DFT results

PBEsol gives trigonal In2GaN3 in P-3m1, #164 (remark: without LO-TO splitting) a highest-frequency Γ mode without LO–TO splitting of 558 cm^-1.
HSE06+D3 predicts that monoclinic Be2TeS in P2/m, #10 has an atomic volume of 19.6 A^3/atom.
N12 predicts that rhombohedral Li2MgZnH6 in R3, #146 has a lowest optical-branch frequency at the BZ center (negative for an imaginary mode) of 139.9 cm^-1, an average high-frequency dielectric constant of 4.698, an orientationally averaged refractive index in the long-wavelength limit of 2.168 and an optical birefringence (extraordinary minus ordinary) of 0.029.
SevenNet-0 (machine-learned potential) gives tetragonal La2FeAlO6 in I4/m, #87 (remark: not the ground state) a lowest optical-branch frequency at the BZ center (negative for an imaginary mode) of -105.4 cm^-1.
PET-OMAD-S (machine-learned potential) predicts that GeSi4C in Cm has an elastic Debye temperature θD of 582.5 K.
SCAN gives tetragonal PbGe3 in I-42d, #122 a formation energy of 0.13 eV per atom.
RPA@r2SCAN gives hexagonal YMoB4 in P6/mmm, #191 a formation energy of -0.55 eV per atom.
r2SCAN+rVV10 gives tetragonal Tl2MnSnTe4 in I-42m, #121 (remark: doubtful: it includes the strain energy of another functional's geometry) a formation energy of -0.39 eV per atom.